Within r²SCAN+D3(BJ), ordered ZrS0.8Se1.2 (space group C2/m) is found to have a crystallographic density D_x of 4.790 g/cc, a mean nearest-neighbor separation of 2.609 Å, a cell parameter a of 13.78 Å, a cell length b of 3.739 Å, a unit-cell edge length c of 14.26 Å and a cell angle beta (conventional cell) of 93.20 deg.
Within HSE06, Ga4Al3SbAs6 (space group R3m) is found to have a crystallographic density D_x of 4.646 g/cc, a mean nearest-neighbor separation of 2.471 Å, a cell parameter a of 4.065 Å, a unit-cell edge length c of 69.76 Å and a mean Sb-site bond distance (CN = 4) of 2.589 Å.
In experiments on CS2 (phase not stated) at ambient pressure, the density is 1.5539 g/cm³ (157.5 K). Within r²SCAN+D3(BJ), carbon disulphide (CS2) (space group Pbcn) (at p = 1.5 GPa) is found to have a crystallographic density D_x of 1.857 g/cc, a mean nearest-neighbor separation of 1.549 Å and a minimum nearest-neighbour distance for C of 1.549 Å.
Within r2SCAN, Ca2Co2O5 (space group P4/mmm) (remark: not the ground state) is found to have a crystallographic density D_x of 4.564 g/cc, a mean nearest-neighbor separation of 2.017 Å, a cell parameter a of 3.711 Å and a mean Co-site bond distance (CN = 5) of 1.876 Å.
Within r2SCAN, SrRh6Sn3Bi (space group P-6m2) is found to have a crystallographic density D_x of 10.11 g/cc, a mean nearest-neighbor separation of 2.716 Å, a cell parameter a of 7.650 Å, a unit-cell edge length c of 4.117 Å and a mean Bi-site bond distance (CN = 9) of 2.699 Å.
In experiments on Cu2MnSnS4 (tetragonal, I-42m), the density is 4.32 g/cm³ (X-ray density). copper manganese tin sulfide (Cu2MnSnS4) (space group Fmm2) was studied in PBEsol, where its crystallographic density D_x equals 4.545 g/cc, its mean nearest-neighbor separation equals 2.304 Å, its cell parameter a equals 7.652 Å, its cell length b equals 7.659 Å, its unit-cell edge length c equals 10.70 Å and its mean Sn-site bond distance (CN = 4) equals 2.452 Å.
ordered Hg0.5Cd0.5Te (space group P6_3mc) was studied in PBEsol, where its crystallographic density D_x equals 6.848 g/cc, its mean nearest-neighbor separation equals 2.815 Å, its cell parameter a equals 4.601 Å, its unit-cell edge length c equals 15.03 Å and its mean Cd-site bond distance (CN = 4) equals 2.813 Å.
Ta8Ru3In (space group P4/mmm) was studied in r2SCAN, where its crystallographic density D_x equals 15.05 g/cc, its mean nearest-neighbor separation equals 2.785 Å, its cell parameter a equals 3.209 Å, its unit-cell edge length c equals 19.99 Å and its mean In-site bond distance (CN = 8) equals 2.976 Å.
Ni4CoAl5 (space group P4/mmm) was studied in PBEsol, where its crystallographic density D_x equals 6.115 g/cc, its mean nearest-neighbor separation equals 2.470 Å, its cell parameter a equals 2.839 Å, its unit-cell edge length c equals 14.44 Å and its Ni-site bond distance averaged over the first neighbor shell equals 2.580 Å.
Ta2Ti5 (space group C2/m) was studied in r2SCAN, where its crystallographic density D_x equals 8.168 g/cc, its mean nearest-neighbor separation equals 2.736 Å, its cell parameter a equals 9.735 Å, its cell length b equals 4.627 Å, its unit-cell edge length c equals 5.446 Å and its cell angle beta (conventional cell) equals 94.91 deg.
Within HSE06, AlSiSbN4 (space group R3) is found to have a crystallographic density D_x of 3.329 g/cc, a mean nearest-neighbor separation of 1.738 Å, a cell parameter a of 5.229 Å, a unit-cell edge length c of 14.71 Å and a mean Al-site bond distance (CN = 3) of 1.781 Å.
Within r2SCAN, gallium vanadate (GaVO4) (space group Pnc2) is found to have a crystallographic density D_x of 5.215 g/cc, a mean nearest-neighbor separation of 1.801 Å, a cell parameter a of 4.782 Å, a cell length b of 4.414 Å, a unit-cell edge length c of 5.572 Å and a mean V-site bond distance (CN = 6) of 1.913 Å.
Within HSE06, Rb2MoOCl5 (space group I4mm) is found to have a crystallographic density D_x of 2.953 g/cc, a mean nearest-neighbor separation of 2.506 Å, a cell parameter a of 7.207 Å, a unit-cell edge length c of 9.963 Å and a mean Rb-site bond distance (CN = 12) of 3.589 Å.
TaPd3Rh5 (space group Imm2) was studied in r2SCAN, where its crystallographic density D_x equals 12.99 g/cc, its mean nearest-neighbor separation equals 2.697 Å, its cell parameter a equals 3.851 Å, its cell length b equals 8.214 Å, its unit-cell edge length c equals 8.202 Å and its mean Ta-site bond distance (CN = 12) equals 2.718 Å.
ordered Cr2Al0.5Ga0.5 (space group Cmmm) was studied in r2SCAN, where its crystallographic density D_x equals 6.891 g/cc, its mean nearest-neighbor separation equals 2.437 Å, its cell parameter a equals 4.139 Å, its cell length b equals 8.570 Å, its unit-cell edge length c equals 4.140 Å and its mean Cr-site bond distance (CN = 9) equals 2.504 Å.
Sr2Rh4NiBi3 (space group P-4m2) was studied in PBEsol, where its crystallographic density D_x equals 9.795 g/cc, its mean nearest-neighbor separation equals 2.779 Å, its cell parameter a equals 4.361 Å, its unit-cell edge length c equals 11.34 Å and its Bi-site bond distance averaged over the first neighbor shell equals 2.659 Å.